Relaxed structures from a DFT study of randomly placed F atoms on Cu sites in Cu (Fm-3m); 12.0 per 100 lattice sites

They can include metastable forms, forms that only their symmetry keeps from distorting, and reference structures, such as a clean host or a free molecule. Many lattices were held, and may come from another functional. Learned potentials proposed many of the starting structures, and made any amorphous part.

A periodic cell (183 Cu and 25 F atoms), relaxed in PBEsol with the lattice free:
208
Lattice="3.5602 -9.1552 8.9823 3.4913 -7.3309 -10.7581 12.2548 5.4539 0.042" pbc="T T T"
F 13.645 -3.003 -10.142
Cu 4.818 -7.286 -9.197
Cu 8.885 -3.666 -9.064
F 6.711 -6.387 -8.985
Cu 10.477 -5.633 -8.963
Cu 15.68 -3.826 -9.008
Cu 12.231 -3.852 -8.79
Cu 14.226 -1.857 -8.513
F 5.748 -8.618 -7.96
F 10.539 -3.023 -7.909
Cu 5.238 -5.347 -7.302
Cu 8.784 -9.187 -7.173
Cu 8.773 -5.504 -7.189
Cu 15.762 -5.543 -7.224
Cu 7.085 -3.649 -7.217
Cu 10.474 -7.356 -7.133
Cu 7.108 -7.328 -7.1
Cu 12.221 -5.555 -7.102
Cu 3.706 -7.344 -6.976
Cu 14.043 -3.769 -7.047
Cu 12.214 -1.891 -7.013
Cu 14.104 -0.034 -6.935
F 5.303 -10.666 -6.187
F 5.131 -8.153 -5.689
Cu 6.938 -5.492 -5.455
Cu 15.779 -7.232 -5.358
Cu 5.27 -3.574 -5.435
Cu 8.758 -10.944 -5.344
Cu 6.99 -9.184 -5.313
Cu 10.491 -9.121 -5.325
Cu 8.719 -7.329 -5.332
Cu 12.232 -7.314 -5.331
Cu 3.722 -5.504 -5.316
Cu 10.477 -5.532 -5.344
Cu 14.013 -5.534 -5.311
Cu 8.699 -3.765 -5.342
Cu 12.238 -3.736 -5.332
Cu 7.077 -1.897 -5.323
Cu 14.074 -1.922 -5.316
Cu 12.164 -0.158 -5.314
F 13.69 1.475 -5.334
Cu 15.816 -3.886 -5.249
Cu 10.403 -1.943 -5.243
F 8.773 -0.007 -4.708
F 5.4 -6.233 -4.197
Cu 14.068 -10.774 -3.607
Cu 15.832 -8.998 -3.641
Cu 12.234 -5.544 -3.551
Cu 6.808 -3.833 -3.568
Cu 10.534 -3.783 -3.556
Cu 14.048 -3.668 -3.566
Cu 3.502 -3.599 -3.621
Cu 5.26 -1.807 -3.554
Cu 14.094 -0.123 -3.562
Cu 12.275 1.723 -3.562
Cu 8.763 -12.777 -3.512
Cu 7.041 -10.981 -3.549
Cu 10.492 -10.942 -3.519
Cu 8.725 -9.139 -3.54
Cu 12.262 -9.113 -3.539
Cu 3.599 -7.399 -3.536
Cu 7.003 -7.373 -3.506
Cu 10.491 -7.331 -3.524
Cu 14.025 -7.333 -3.545
Cu 17.536 -7.228 -3.534
Cu 8.712 -5.516 -3.543
Cu 15.779 -5.549 -3.453
Cu 12.257 -1.917 -3.537
Cu 7.026 -0.101 -3.464
Cu 10.53 -0.085 -3.513
Cu 5.326 -9.237 -3.382
Cu 8.61 -2.32 -3.413
F 5.389 -4.545 -2.334
Cu 16.065 -10.862 -2.24
F 8.745 -0.71 -2.235
F 13.857 -5.343 -1.967
Cu 3.567 -5.484 -1.864
Cu 5.181 0.083 -1.866
Cu 8.64 -14.63 -1.835
F 14.775 -12.88 -1.79
Cu 12.273 -10.912 -1.752
Cu 14.048 -9.084 -1.787
Cu 1.764 -3.692 -1.847
Cu 14.085 -1.89 -1.755
Cu 3.432 -1.8 -1.839
Cu 12.27 -0.094 -1.783
Cu 10.531 1.719 -1.764
Cu 12.178 3.574 -1.786
Cu 7.004 -12.754 -1.73
Cu 10.537 -12.826 -1.668
Cu 5.266 -11.017 -1.697
Cu 8.801 -10.967 -1.723
Cu 10.517 -9.141 -1.735
Cu 8.774 -7.344 -1.736
Cu 12.291 -7.349 -1.72
Cu 15.804 -7.344 -1.673
Cu 7.056 -5.653 -1.7
Cu 10.515 -5.547 -1.737
Cu 12.257 -3.67 -1.731
Cu 15.783 -3.731 -1.677
Cu 10.509 -1.91 -1.727
Cu 5.231 -7.411 -1.614
F 6.528 -2.447 -1.551
F 7.109 -9.45 -1.366
F 8.947 -3.35 -1.274
F 17.42 -9.544 -1.188
F 14.936 -10.561 -0.612
Cu 6.982 0.108 -0.187
Cu 3.567 -3.689 -0.126
Cu 1.67 -1.844 -0.103
Cu 5.3 -1.823 -0.126
Cu 3.475 -0.059 -0.111
Cu 14.048 -0.036 -0.052
Cu 7.212 -3.685 -0.018
Cu 12.253 -1.865 0.007
Cu 10.491 -0.033 0.008
Cu 5.231 1.823 0.014
Cu 8.804 1.776 -0.005
Cu 12.229 1.759 -0.017
Cu 6.969 -14.492 0.068
F 9.382 -13.17 0.057
Cu 10.61 -10.939 0.059
Cu 5.285 -9.198 0.099
Cu 8.86 -9.158 0.124
Cu 12.311 -9.144 0.077
Cu 7.057 -7.356 0.106
Cu 14.039 -7.37 0.112
Cu 10.547 -7.346 0.065
Cu 8.806 -5.606 0.101
Cu 5.357 -5.507 0.055
Cu 12.271 -5.523 0.059
Cu 15.753 -5.516 0.106
Cu 10.51 -3.736 0.085
Cu 14.015 -3.695 0.082
Cu 7.112 -11.078 0.163
Cu 17.538 -7.246 0.186
Cu 15.879 -9.067 0.328
F 3.358 -7.126 0.346
F 8.322 -1.332 0.253
Cu 1.771 -3.699 1.631
Cu 3.664 -1.976 1.581
Cu 5.383 -3.688 1.722
Cu 5.342 -0.093 1.727
Cu 12.376 -11.048 1.8
Cu 5.327 -7.343 1.841
Cu 3.578 -5.4 1.774
Cu 12.231 -3.667 1.803
Cu 7.041 -1.899 1.837
Cu 13.993 -1.854 1.829
Cu 10.519 -1.847 1.82
Cu 12.272 -0.025 1.753
Cu 10.494 1.748 1.826
Cu 7.033 -12.765 1.922
Cu 5.303 -10.92 1.891
Cu 8.851 -10.931 1.881
Cu 7.077 -9.156 1.903
Cu 10.647 -9.209 1.919
Cu 8.84 -7.387 1.92
Cu 12.262 -7.32 1.873
Cu 15.765 -7.305 1.916
Cu 7.087 -5.507 1.851
Cu 10.534 -5.523 1.904
Cu 13.996 -5.511 1.87
Cu 8.818 -3.738 1.933
Cu 15.78 -3.718 1.881
Cu 8.778 0.027 1.868
Cu 13.963 -9.167 1.957
Cu 3.558 -7.227 3.544
Cu 3.608 -3.668 3.522
Cu 13.947 -3.65 3.519
Cu 14.057 -0.012 3.524
Cu 14.029 -7.356 3.636
Cu 5.311 -5.484 3.608
Cu 15.78 -5.509 3.643
Cu 7.037 -3.661 3.641
Cu 8.773 -1.815 3.628
Cu 12.281 -1.731 3.595
Cu 10.525 -0.003 3.62
Cu 7.048 -10.951 3.666
Cu 8.856 -9.176 3.727
Cu 5.263 -9.126 3.655
Cu 10.533 -7.365 3.71
Cu 7.038 -7.335 3.657
Cu 12.242 -5.594 3.667
Cu 8.825 -5.473 3.697
Cu 10.543 -3.606 3.673
F 12.297 -3.949 4.983
F 15.265 -3.461 5.133
Cu 5.241 -10.977 5.397
Cu 6.976 -9.15 5.423
Cu 5.274 -7.275 5.425
F 8.735 -6.797 5.359
Cu 14.098 -5.715 5.399
Cu 3.568 -5.419 5.387
Cu 6.984 -5.405 5.449
Cu 8.734 -3.557 5.434
Cu 10.524 -1.739 5.384
Cu 14.029 -1.589 5.381
Cu 12.314 -7.349 5.493
F 10.511 -5.334 6.407
Cu 14.101 -3.642 6.799
Cu 10.471 -7.334 7.104
Cu 5.173 -9.103 7.164
Cu 6.981 -7.292 7.238
Cu 3.438 -7.181 7.201
Cu 12.525 -5.583 7.194
Cu 8.676 -5.419 7.362
Cu 15.581 -3.694 8.805

A periodic cell (183 Cu and 25 F atoms), relaxed in PBEsol with the lattice free:
208
Lattice="3.648 -7.1517 -10.5694 -11.0352 3.6562 -7.1301 7.2707 10.7487 -3.5455" pbc="T T T"
Cu -1.92 3.708 -19.516
Cu -0.094 5.522 -19.465
Cu -3.738 0.062 -17.708
Cu -1.986 1.89 -17.712
Cu -3.697 3.677 -17.748
Cu -0.165 3.749 -17.712
Cu -1.895 5.444 -17.659
Cu -5.424 -1.682 -17.62
Cu 1.689 5.394 -17.58
Cu -0.031 7.196 -17.572
F 0.278 2.13 -16.369
F 3.463 5.807 -15.994
Cu -7.291 -1.756 -15.859
Cu -3.742 -1.761 -15.864
Cu -5.519 0.049 -15.921
Cu -2.026 0.028 -15.917
Cu 3.669 1.84 -15.925
Cu -3.747 1.864 -15.94
Cu -1.957 3.672 -15.894
Cu 5.456 3.662 -15.896
Cu -3.732 5.458 -15.946
Cu -1.874 7.217 -15.891
Cu -0.06 9.058 -15.867
Cu -0.086 5.44 -15.802
Cu 1.706 7.301 -15.794
Cu -5.463 -3.545 -15.725
Cu 1.726 3.634 -15.726
Cu 0.161 0.606 -15.077
F 2.146 0.961 -14.859
Cu 1.85 -1.792 -14.449
Cu 3.837 -0.058 -14.171
Cu -2.023 1.805 -14.196
Cu 5.511 1.819 -14.201
Cu -3.75 3.657 -14.184
Cu 3.691 3.723 -14.197
Cu -5.527 5.408 -14.181
Cu -3.764 7.258 -14.163
Cu -1.904 9.092 -14.163
Cu -1.823 -5.24 -14.07
Cu -0.078 -3.491 -14.052
Cu -5.528 -1.731 -14.078
Cu -2.02 -1.743 -14.09
Cu -7.294 0.072 -14.148
Cu -3.801 0.059 -14.129
Cu -5.533 1.881 -14.143
F 0.489 3.128 -14.066
Cu 7.26 3.64 -14.132
Cu -1.946 5.463 -14.15
Cu 1.764 5.565 -14.061
Cu -0.09 7.271 -14.104
Cu 1.727 9.093 -14.064
Cu -3.69 -3.503 -14.045
Cu 5.452 5.462 -14.047
Cu 3.56 7.273 -14.001
Cu -0.017 -0.794 -13.249
F 2.63 -0.934 -12.842
F 9.784 3.654 -12.742
Cu -0.203 1.709 -12.638
Cu -9.058 0.072 -12.462
Cu 3.772 1.824 -12.467
Cu -1.96 3.643 -12.458
Cu 1.761 3.734 -12.487
Cu 5.572 0.018 -12.418
Cu -2.085 0.086 -12.376
Cu 7.341 1.829 -12.401
Cu -7.368 1.891 -12.403
Cu -3.773 1.909 -12.361
Cu 5.488 3.588 -12.398
Cu -5.568 3.654 -12.411
Cu -3.762 5.434 -12.414
Cu -0.151 5.458 -12.446
Cu -5.576 7.195 -12.427
Cu -1.936 7.289 -12.419
Cu -3.677 9.028 -12.393
Cu -0.185 9.142 -12.368
Cu -1.98 10.939 -12.363
Cu -0.041 -5.29 -12.298
Cu 1.935 -3.651 -12.316
Cu -1.829 -3.461 -12.263
Cu -3.753 -1.706 -12.261
Cu -5.528 0.112 -12.328
F 1.796 1.726 -12.338
Cu 3.615 5.35 -12.337
Cu 7.286 5.379 -12.259
Cu 5.289 7.215 -12.273
F 0.623 -2.065 -11.85
F 1.543 7.511 -11.867
Cu 3.828 -0.097 -10.751
Cu -0.281 -0.046 -10.816
Cu -0.232 3.766 -10.784
Cu 3.283 7.284 -10.773
Cu -1.908 1.833 -10.703
Cu 5.52 1.78 -10.668
Cu 3.63 3.504 -10.678
Cu -7.358 3.621 -10.664
Cu -5.569 5.425 -10.652
Cu -1.995 5.498 -10.69
Cu -3.773 7.265 -10.659
Cu -5.57 9.046 -10.664
Cu 3.726 -3.608 -10.578
Cu 5.536 -1.804 -10.62
Cu -7.371 0.131 -10.572
Cu -9.223 1.823 -10.604
Cu -5.547 1.915 -10.601
Cu 7.408 3.495 -10.633
Cu -3.716 3.666 -10.592
Cu 1.778 5.248 -10.64
Cu 9.224 5.287 -10.563
Cu -0.259 7.256 -10.589
Cu -1.951 9.082 -10.601
Cu 1.724 9.269 -10.584
Cu -3.72 10.946 -10.647
Cu -0.091 10.878 -10.601
Cu 1.788 -5.349 -10.514
Cu -1.951 -1.744 -10.501
F 1.841 0.056 -10.539
Cu -3.722 0.181 -10.501
Cu -0.059 -3.604 -10.395
F 5.967 5.293 -10.422
F 6.847 7.625 -10.44
Cu -1.761 12.604 -10.446
Cu 1.931 -1.947 -10.241
F 0.689 2.249 -9.909
F 1.345 6.881 -9.397
Cu 5.003 7.006 -9.304
Cu 5.553 -0.016 -8.87
Cu 3.811 1.75 -8.892
Cu -7.381 1.917 -8.853
F -1.784 2.856 -8.945
Cu 5.47 3.512 -8.865
Cu -5.541 3.652 -8.881
Cu 3.56 5.163 -8.907
Cu 7.466 5.244 -8.863
Cu -7.383 5.467 -8.925
Cu -3.822 5.491 -8.894
Cu -5.62 7.244 -8.911
Cu -3.792 9.062 -8.896
Cu -0.114 9.127 -8.857
Cu 3.5 9.084 -8.878
Cu 3.817 -1.841 -8.798
Cu -3.701 -1.534 -8.801
Cu -1.689 0.055 -8.783
Cu -5.544 0.212 -8.823
Cu 0.887 0.467 -8.761
Cu 1.976 3.286 -8.801
Cu -2.003 7.244 -8.818
Cu -1.947 10.838 -8.796
Cu 1.725 10.914 -8.802
Cu 1.888 -3.675 -8.671
Cu -0.051 -1.819 -8.697
F 0.451 4.659 -8.699
Cu -0.053 12.59 -8.72
Cu -1.569 4.925 -8.309
F 2.961 0.093 -8.053
F 6.576 6.897 -8.022
F -7.988 3.577 -7.611
Cu -0.604 1.989 -7.522
F -10.494 4.168 -7.542
Cu 3.395 7.091 -7.338
Cu 0.158 7.174 -7.309
Cu 5.327 5.233 -7.162
Cu 1.947 -1.728 -7.083
Cu -5.64 1.95 -7.053
Cu -3.845 3.759 -7.13
Cu 1.854 5.237 -7.127
Cu -5.628 5.4 -7.109
Cu -3.914 7.225 -7.137
Cu -1.785 8.941 -7.137
Cu 1.75 9.08 -7.113
Cu 3.531 10.925 -7.128
Cu -2.05 -1.617 -7.031
Cu -3.717 0.228 -7.044
Cu 3.637 3.457 -7.04
Cu -0.109 10.831 -6.956
F 4.886 8.586 -6.943
Cu 1.805 1.719 -6.846
Cu -0.055 -0.131 -6.734
F -0.773 3.841 -6.733
F -2.829 2.084 -6.636
Cu -1.863 6.411 -6.26
Cu 6.868 8.038 -6.339
F 5.636 6.576 -5.585
Cu 0.16 5.321 -5.388
Cu 3.563 5.333 -5.367
Cu 1.829 7.167 -5.428
Cu 3.601 8.991 -5.359
Cu 5.354 10.778 -5.351
Cu 0.11 -1.926 -5.257
Cu 3.668 1.717 -5.268
Cu -5.579 3.632 -5.283
Cu -3.858 5.418 -5.253
Cu 1.828 -0.066 -5.172
Cu -1.915 0.057 -5.215
Cu -2.067 3.457 -5.206
Cu 1.857 3.469 -5.203
Cu 0.056 1.703 -5.057
Cu 7.543 9.539 -4.818
Cu 3.682 3.593 -3.554
Cu 1.879 5.346 -3.576
Cu 3.666 7.183 -3.609
Cu 5.424 8.989 -3.601
Cu -0.167 -0.223 -3.539
Cu -1.854 1.799 -3.468
Cu -0.005 3.652 -3.542
F 1.957 0.982 -2.707
Cu 0.051 1.822 -1.933
Cu 1.824 3.613 -1.808
Cu 3.652 5.383 -1.816

A periodic cell (183 Cu and 25 F atoms), relaxed in PBEsol with the lattice free:
208
Lattice="-0.0015 7.2495 10.8001 0.0063 -10.8765 7.2016 14.0816 -0.0068 0.0026" pbc="T T T"
F 7.373 -1.339 1.728
F 9.924 -2.087 1.802
Cu 0.027 -1.755 1.759
Cu 3.502 -1.812 1.824
Cu 1.774 -0.04 1.804
Cu 5.256 -0.002 1.797
Cu 12.361 0.036 1.781
Cu 8.875 0.158 1.795
F 13.988 -4.32 3.192
Cu 10.577 -3.578 3.482
Cu 12.295 -1.723 3.479
Cu 8.88 -5.454 3.618
Cu 5.293 -5.357 3.574
Cu 3.483 -3.604 3.617
Cu 7.041 -3.602 3.598
Cu 1.743 -1.787 3.6
Cu 5.285 -1.813 3.574
Cu 8.804 -1.729 3.57
Cu 0.017 0.041 3.596
Cu 3.535 -0.016 3.633
Cu 7.006 0.072 3.618
Cu 10.602 0.073 3.578
Cu 8.8 1.839 3.6
Cu 12.362 1.866 3.6
Cu 5.263 1.804 3.653
Cu 1.68 -5.345 3.775
Cu 1.795 1.76 3.75
F 12.316 -6.025 4.063
F 0.149 -2.403 4.873
Cu 7.055 -5.441 5.297
Cu 8.84 -3.582 5.296
Cu 12.371 -3.473 5.261
Cu 7.081 -1.796 5.333
Cu 10.593 -1.81 5.281
Cu 8.771 0.034 5.344
Cu 8.846 -7.263 5.393
Cu 1.786 -7.243 5.358
Cu 5.331 -7.219 5.431
Cu 3.528 -5.352 5.417
Cu 10.643 -5.35 5.357
Cu 5.336 -3.582 5.364
Cu 3.565 -1.785 5.422
Cu 1.779 -0.017 5.44
Cu 5.319 -0.017 5.435
Cu 12.378 0.008 5.354
Cu 0.003 1.822 5.408
Cu 7.046 1.855 5.415
Cu 10.573 1.879 5.355
Cu 1.804 -3.52 5.471
Cu 3.563 1.782 5.451
Cu 1.798 3.622 5.507
Cu 12.468 -7.328 5.599
F 13.785 -4.838 5.814
F 10.458 0.006 6.751
Cu 8.845 -5.426 6.984
Cu 5.262 -9.1 7.144
Cu 1.794 -9.045 7.149
Cu 3.546 -7.215 7.062
Cu 1.825 -5.337 7.144
Cu 10.607 -3.536 7.096
Cu 8.756 -1.82 7.143
Cu 10.609 -10.854 7.209
Cu 0.068 -10.84 7.204
Cu 8.824 -9.057 7.186
Cu 12.386 -9.076 7.202
Cu 7.049 -7.288 7.151
Cu 10.602 -7.243 7.174
Cu 5.339 -5.356 7.155
Cu 3.589 -3.578 7.189
Cu 5.47 -1.868 7.169
Cu 12.35 -1.765 7.168
Cu 1.76 -1.735 7.21
Cu 3.573 -0.018 7.203
Cu 7.08 0.019 7.202
Cu 14.047 -0.003 7.182
Cu 5.348 1.806 7.218
Cu 12.269 1.82 7.155
Cu 8.807 1.879 7.2
Cu 10.579 3.639 7.197
Cu 7.033 3.652 7.227
Cu 14.059 3.68 7.173
Cu 12.221 -5.407 7.32
Cu 0.009 -3.515 7.342
F 3.313 3.054 7.252
F 0.371 -6.619 7.547
F 1.122 1.853 7.485
F 7.208 -4.32 7.699
F 3.87 -1.717 8.699
Cu 10.504 -1.783 8.851
Cu 12.273 0.037 8.919
Cu 8.855 0.079 8.933
Cu 1.82 3.613 8.906
Cu 3.564 -9.185 8.988
Cu 6.98 -9.073 8.992
Cu 14.059 -9.071 8.989
Cu 10.636 -9.024 8.991
Cu 8.811 -7.381 8.982
F 4.161 -7.177 9.048
Cu 12.323 -7.21 9.026
F 6.576 -6.419 9.02
F 9.478 -5.425 8.989
Cu 3.552 -5.206 8.986
Cu 5.47 -3.625 9.038
Cu 12.28 -3.624 8.991
Cu 1.795 -3.496 8.978
Cu 8.781 -3.493 8.951
Cu 0.006 -1.735 8.985
Cu 5.368 0.034 9.018
Cu 1.739 0.06 8.977
Cu 3.572 1.766 8.997
Cu 7.075 1.84 9.024
Cu 10.559 1.883 9.043
Cu 5.285 3.642 9.012
Cu 12.277 3.69 8.996
Cu 0.019 5.389 9.011
Cu 3.522 5.44 8.992
Cu 7.034 5.445 9.023
Cu 14.072 -5.363 9.111
Cu 7.159 -1.718 9.054
Cu 8.831 3.649 9.053
Cu 10.579 5.404 9.127
F 1.727 -8.003 9.153
F 13.607 2.06 9.316
F 1.871 -5.762 10.159
F 11.869 -1.99 10.516
Cu 3.548 0 10.725
Cu 1.798 1.811 10.73
Cu 10.574 -7.23 10.813
Cu 5.325 -5.361 10.837
Cu 12.324 -5.402 10.805
Cu 0.026 -3.564 10.781
Cu 3.585 -3.538 10.761
Cu 1.765 -1.776 10.752
Cu 5.374 -1.795 10.791
Cu 0.004 -0.043 10.767
Cu 7.107 0.03 10.81
Cu 10.598 0.066 10.754
Cu 5.257 1.824 10.825
Cu 8.844 1.808 10.814
Cu 0.065 3.634 10.811
Cu 3.494 3.607 10.78
Cu 6.995 3.634 10.772
Cu 1.786 5.377 10.8
Cu 5.228 5.428 10.805
Cu 8.798 5.458 10.813
Cu 3.488 7.233 10.794
Cu 7.048 -7.26 10.857
Cu 0.053 -7.212 10.877
Cu 8.768 -5.401 10.946
Cu 10.513 -3.636 10.878
Cu 7.132 -3.541 10.864
Cu 12.292 1.782 10.915
Cu 10.619 3.645 10.939
Cu 12.369 5.44 10.85
Cu 3.481 -7.215 10.985
F 9.339 -1.588 11.082
Cu 1.794 -3.565 12.543
Cu 3.575 -1.833 12.534
Cu 5.336 -0.02 12.518
Cu 0.122 1.602 12.496
Cu 5.282 -7.21 12.624
Cu 8.823 -7.232 12.62
Cu 12.347 -7.211 12.602
Cu 0.074 -5.4 12.58
Cu 3.526 -5.364 12.59
Cu 7.028 -5.417 12.647
Cu 10.605 -5.423 12.593
Cu 12.384 -3.651 12.614
Cu 5.307 -3.595 12.598
Cu 0.01 -1.801 12.565
Cu 12.353 -0.089 12.56
Cu 7.009 1.722 12.616
Cu 3.421 1.789 12.648
F 8.058 3.5 12.582
Cu 1.758 3.618 12.605
Cu 5.173 3.601 12.593
Cu 12.453 3.595 12.646
Cu 8.808 -3.647 12.695
Cu 7.083 -1.801 12.656
F 2.32 -0.076 12.697
Cu 8.854 0.035 12.66
Cu 10.629 1.793 12.657
Cu 10.634 -1.882 12.762
Cu 1.81 -5.435 14.339
Cu 0.055 -3.584 14.348
Cu 1.821 -1.686 14.323
Cu 8.785 -5.476 14.435
Cu 5.256 -5.428 14.412
Cu 12.386 -5.418 14.415
Cu 3.51 -3.595 14.375
Cu 7.054 -3.616 14.434
Cu 5.293 -1.86 14.416
Cu 12.378 -1.859 14.436
Cu 0.026 -0.054 14.397
Cu 10.6 -0.061 14.405
F 4.134 0.035 14.437
Cu 7.088 -0.015 14.396
Cu 8.829 -1.824 14.451
F 10.482 -4.029 14.656
F 1.55 -3.9 16.015
Cu 5.249 -3.644 16.184
Cu 12.396 -3.634 16.241
Cu 0.101 -1.824 16.171
Cu 3.484 -1.842 16.2
Cu 7.049 -1.805 16.197
Cu 10.616 -1.804 16.216
Cu 8.8 -3.624 16.263
Cu 7.005 -3.585 17.955
